compound  case  theory  remark  areal number density of film Sc to electrode Ru contacts [per nm²]  minimum d(Sc–Ru) across the interface (film Sc, electrode Ru) [Å]  average contact length d_avg from scandium in the film to ruthenium in the electrode [Å]
(0001)-oriented wurtzite-type Al0.86Sc0.14N between Ru(0001) electrodes at zero bias  8 cation planes thick, ordered alloy with zigzag chains of the rarer cation, hcp Ru strained to fit the film, abrupt single-domain model, at the interface that the polarization points toward  r2SCAN+rVV10  not checked against measurements  6.6  2.60  3.22
zero-bias junction of w-Al0.67Sc0.33N(0001) with Al-terminated RuAl(001) on both sides  8 cation planes thick, ordered alloy with zigzag chains of the rarer cation, CsCl-type RuAl strained to fit the film, abrupt single-domain model, at the interface that the polarization points toward  r2SCAN+rVV10  not checked against measurements; the electrode is strained by up to 5.5%  1.2  3.73  3.73
a shorted capacitor of wurtzite Al0.67Sc0.33N (0001) between Ru(0001) electrodes  6 cation planes thick, ordered alloy with zigzag chains of the rarer cation, hcp Ru strained to fit the film, abrupt single-domain model, at the interface that the polarization points away from  r2SCAN+rVV10  not checked against measurements  13.3  2.69  3.13